LuMoO4Br [P-1] (-0.8% uniaxial strain along [001]) was studied in DFT-HSE06, where its volume per atom equals 17.3 Å3/atom.

ordered Hf0.5Zr1.5Au [#99] was studied in DFT-HSE06, where its computed bandgap equals 0.00 eV.

Cs3TaS2Se2 [Fmm2] (+2% biaxial strain in the (001) plane, other dimensions held) was studied in TASK, where its computed smallest valence-to-conduction band gap at the same k-point equals 3.647 eV.

Within rev-vdW-DF2, YTeI [Pmmn] is found to have an arithmetic mean of the Voigt and Reuss shear moduli of 14.22 GPa, a VRH Young's modulus of 34.99 GPa and a Voigt-Reuss-Hill Poisson ratio ν_VRH of 0.230.